Simulation summary

1. amorphous indium gallium zinc oxide with an atomic ratio of In:Ga:Zn = 2:1:1, O atom (bonded to 1 In and 2 Ga; 2.86 Å from the defect) at an O vacancy holding one H (charge +1; as H on metal; the missing O was bonded to 1 Ga and 2 Zn; nearest metals Ga at 1.9 Å, Zn at 2.0 Å, Zn at 2.8 Å, Zn at 3.0 Å and Zn at 3.3 Å): DFT-r2SCAN (remark: not checked against measurements; a learned potential made the glass; without the cell's charged background, about 0.2 eV higher per unit of positive charge; with the core hole its sign may differ) initial-state O 1s binding-energy shift (relative to its element's mean in the defect-free film) 0.43 eV, initial-state O 1s binding-energy shift (relative to the same atom without the defect) 0.19 eV
2. Ge-Si bond breaking by HF2⁻(aq) in SiGe modeled as a Ge(OH)2F-SiH3 cluster, 3 further explicit waters, etchant at 1 mol/L, associative path: PBE0-D3(BJ)/SMD//B3LYP-D4 (remark: this method missed its lab check; B3LYP-D4 and ωB97M-V disagree, so the saddle may be misplaced; ωB97M-V's barriers for Ge and SiGe are far above those from measured etch rates) Gibbs energy barrier at 25 °C (largest rise from the reactants or any minimum reached first) 157.1 kJ/mol, log10 of the Eyring rate per bond in s⁻¹ (25 °C, 1 mol/L of etchant) -14.7